DFT results

Formula & Space group & Method & Computed band gap [eV] & measured \\
\hline
cubic gallium selenide (GaSe) & Fm$\bar{3}$m, No. 225 & HSE06 & 0.00 & GaSe (phase not stated): band gap = 2.05 eV (298 K) \\